Simulation summary

SrCdH$_{2}$O$_{2}$F$_{2}$ (Pm), on the lattice of CaCdH2O2F2 by DFT-r2SCAN → computed bandgap 4.0 eV
monoclinic K2ThI2Br4 (C2/m) by MS-B86bl (remark: doubtful) → orientationally averaged effective hole mass (harmonic average) 0.970 m0
LaRhP (I4$_{1}$md) by DFT-HSE06 → volume 20 Å³/atom
AlGa$_{2}$As$_{2}$Sb (P3m1) by DFT-r2SCAN → volume 25 Å³/atom
AgZnAsO$_{4}$ (I$\bar{4}$), -0.75% biaxial strain in the (001) plane by DFT-PBEsol → total (electronic + ionic) dielectric constant 8
ordered Cd$_{0.75}$Zn$_{0.25}$S$_{0.25}$Te$_{0.75}$ (Amm2) by DFT-PBEsol → Hill-averaged shear modulus G$_{H}$ 15.45 GPa, Young's modulus (Voigt–Reuss–Hill average) 41.59 GPa, Poisson's ratio (Hill) 0.346, polycrystalline longitudinal sound velocity 3.406 km s⁻¹, isotropic aggregate V$_{S}$ 1.654 km s⁻¹, Debye temperature derived from elastic moduli 178.0 K
SnInSeS (R3m) by SevenNet-0 (machine-learned potential) → volume 29 Å³/atom
ordered PbCdS$_{1.5}$Se$_{0.5}$ (R$\bar{3}$m), +1.2% shear strain between [1-100] and [0001] by DFT-PBEsol → lowest zone-centre optic mode frequency (negative when imaginary) 46.66 1/cm
BaGe$_{2}$O$_{3}$ (Imma) by HLE16 → computed bandgap 2.3 eV
MoIr5 (P2/m) by DFT-r2SCAN → mean density of states in a window of roughly ±0.4 eV centred on E$_{F}$ 0.655 states/eV per atom
AgInAt$_{4}$ (I$\bar{4}$), -0.8% biaxial strain in the (001) plane by DFT-r2SCAN → ε$_{⊥}$ (normal to the (001) plane) 0.918 %
Ca2LaS3 (P-3m1) by DFT-PBEsol → volume 23 Å³/atom